First-principles data

PBEsol predicts that an atomically thin sheet of Pd2GeO6 has an EA of 6.22 eV.
PBEsol gives a neutral oxygen vacancy in Mg2HfO4 (space group I41/amd, tetragonal) (28-atom cell, from the pure elements) (remark: doubtful: two programs disagree under PBEsol) an energy of formation of 6.67 eV.
PET-OMat-S (machine-learned potential) gives Ni2BiSbAsP (space group P21, monoclinic) an arithmetic mean of the Voigt and Reuss shear moduli of 40.70 GPa, an E_Hill of 107.5 GPa, a largest normal-mode wavenumber at the simulation cell's Brillouin-zone center of 289.3 cm-1, a Ni2BiSbAs2–Ni2BiSbP2 mixing energy (P21 endmembers as reference) of 13.96 meV/atom, a Poisson's ratio from the Hill-averaged bulk and shear moduli of 0.320 and a v_L (polycrystal) of 4.287 km/s.
r2SCAN+SOC predicts that the (100) face of MgPb2SSe2 (space group Imm2, orthorhombic) (8.1 Å film) has an EA of 3.53 eV.